formula & space group & system & theory & remark & result \\
\hline
Zn$_{2}$Ge$_{2}$P$_{3}$Sb & C2, No. 5 & uniaxial ε_[010] = -3.6%, ε$_{⊥}$ = 0 & DFT-PBEsol & - & lowest zone-centre optic mode frequency (negative when imaginary) 69.02 cm⁻¹ \\
BaRuAs & P4/nmm, No. 129 & - & DFT (r2SCAN) & without LO-TO splitting & highest-frequency Γ mode without LO–TO splitting 266 cm⁻¹ \\
zinc metasilicate (ZnSiO$_{3}$) & R3c, No. 161 & - & r²SCAN+D3(BJ)-ATM & - & static ε$_{r}$ 24.8 \\
Ag$_{3}$As$_{11}$ & Cm, No. 8 & (001) plane strained biaxially by +1% & DFT-PBEsol & - & atomic volume 24.4 Å³/atom \\